{"formula": "AuGa3V12", "sg": "Pmmm", "xc": "DFT-r2SCAN", "average net Bader charge per V atom [e]": 0.47, "average net Bader charge per Au atom [e]": -2.04, "average net Bader charge per Ga atom [e]": -1.19}